Computed values

Task: estimate the r²SCAN+rVV10 result for cesium triiodide (CsI3) (Pnma).
Answer: modulus of rigidity 5 GPa and E-modulus 12 GPa

Q: What does r²SCAN+rVV10 give for ordered AuIn0.5Ga0.5 (P2_1/m)?
A: The modulus of rigidity is 28 GPa and the E-modulus is 76 GPa.

Task: estimate the r²SCAN+rVV10 result for ordered ScSe0.8S0.2 (R-3m).
Answer: average volume per atom 20 Å3/atom

Q: What does DFT-HSE06 give for Ca2WO5 (P21/c)?
A: The theoretical direct gap Eg^dir is 4.37 eV, the theoretical band gap in the presence of spin-orbit coupling is 4.31 eV, the D_calc is 5.55 g/cc and the formation energy with respect to competing phases is 49 meV per atom.

Q: What does r²SCANh give for C1 Ge3 P16 Si4 Zn8 (I-4)?
A: The average volume per atom is 19 Å3/atom.

Q: What does r²SCANh give for ordered Hf1.75Zr0.25CN4 (P3m1)?
A: The theoretical band gap in the presence of spin-orbit coupling is 3.38 eV, the D_calc is 7.79 g/cc and the formation energy with respect to competing phases is 0 meV per atom.

Task: estimate the r²SCAN+rVV10 result for the (103) surface of Zn2SiSe4 (I-4) (remark: may be polar).
Answer: surface energy σ 0.7 J/m^2

Task: estimate the PBE0 result for magnesium metagermanate ilmenite.
Answer: total magnetic moment per atom 0.0 Bohr magnetons per atom

Q: What does DFT-HSE06 give for Hg2NiTeO6 (R-3)?
A: The theoretical direct gap Eg^dir is 1.81 eV.

Task: estimate the DFT-r2SCAN result for Pd8Se (I4/mmm).
Answer: D_calc 11.32 g/cc, formation energy with respect to competing phases 75 meV per atom, E_coh 3.95 eV per atom and N(EF) 1.32 per eV per atom

Task: estimate the DFT-r2SCAN result for Lu4 O9 Sr3 (R32).
Answer: compression modulus 126 GPa

Task: estimate the DFT-r2SCAN result for Cu1 Pd1 S2(104) (P4_2/mmc).
Answer: surface energy σ 0.7 J/m^2